DFT results

zinc blende Si₀.₅Ge₀.₅ [F-43m], P_Ge–V_Si center, an ordered alloy, charge -2, spin 1/2, about Cs symmetry, nucleus: Ge with 4 Si at 2.41 to 2.44 Å, 4.19 Å from the atom with the most spin, mean of 2 alike by DD-PBE0 on HSE06 geometries (remark: rough, as it's sensitive to the k-mesh; the isotropic part lacks core polarization) → ⁷³Ge Fermi contact hyperfine interaction -9.43 MHz, b(⁷³Ge) (hyperfine tensor with A∥ = a + 2b) -1.63 MHz